Simulation summary

a-GaZnO (Ga:Zn = 5:1), H atom (neighbours Ga at 1.61 Å (which has 3 O); nearest O at 2.54 and 2.57 Å; H at 1.82 Å) at an O vacancy holding two H (charge +1; as two H on metals; the missing O was bonded to 2 Ga and 1 Zn; nearest metals Ga at 1.8 Å, Ga at 2.2 Å, Zn at 2.3 Å, Ga at 2.9 Å and Ga at 3.2 Å) by LAK on r2SCAN geometries (remark: a learned potential made the glass; the structure isn't a minimum in HSE06; this form is never the stable one in HSE06) → isotropic ¹H hyperfine coupling 343 MHz, principal ¹H hyperfine value (smallest in size) 339 MHz, principal ¹H hyperfine value (middle in size) 342 MHz, principal ¹H hyperfine value (largest in size) 349 MHz
a-GaZnO (Ga:Zn = 1:2), H that isn't a hydroxyl's at an O vacancy holding one H (charge 0; with one electron trapped on metals) by HSE06 on r2SCAN geometries (remark: not checked against measurements; a learned potential made the glass; such forms are almost never the stable ones; some sites may ionize in a larger cell; some sites aren't minima in HSE06) → isotropic ¹H hyperfine coupling (mean over the 7 sites where it's bonded to 2 Zn) 96 MHz